formula	symmetry	system	theory	remark	result
Al₃P₂As	I-4m2	+1% biaxial strain in the (110) plane, other dimensions held	GGA-PBEsol	-	computed E_gap 1.33 eV
Ti₃N	R-3c	-	r²SCAN	-	lowest q = 0 optical phonon frequency ν_opt (minus sign if imaginary) 157.4 cm^-1
Pd₅In	Cmmm	-	GGA-PBEsol	-	bulk modulus B 184 GPa
Hf₂ZnN	R-3m	-	GGA-PBEsol	-	N(E) within ~0.2 eV of EF 0.429 states/eV per atom; average Fermi velocity 4.185 10⁵ m/s; G_Hill 86.78 GPa; Young's modulus E in the Hill approximation 218.8 GPa; C11 299.5 GPa; C12 64.57 GPa
KLaGeF₆	P3	-	r²SCAN	-	E_f -3.39 eV per atom
LaScNi₂Ga₂	P-3m1	-	r²SCAN	-	ρλ product along [001] 16.64 10⁻¹⁶ Ω m²
NbPd₂	Immm	-2% biaxial strain in the (100) plane	r²SCAN	-	lattice constant a 2.897 Å; lattice parameter b 3.850 Å; lattice parameter c 8.246 Å; mass per unit volume 11.04 g/cm³; average nearest-neighbor distance 2.748 Å; min. Nb–1NN distance 2.749 Å
chalcopyrite BeSiN2	I-42d	+2% biaxial strain in the (110) plane, other dimensions held	HSE06	-	computed direct band gap 4.894 eV
Ta₂W₃C₂N₃	P3m1	-	GGA-PBEsol	-	mean atomic volume 10.4 Å³/atom
stibnite Sb₂S₃	-	+2% uniaxial strain along [001], other dimensions held	HSE06+D3	without LO-TO splitting	top zone-centre optical mode 363 cm^-1
LaYGaIn	F-43m	-	HSE06	-	E_f -0.61 eV per atom
SrCdIn₂Ge	I4mm	-	HSE06	-	mean atomic volume 26.9 Å³/atom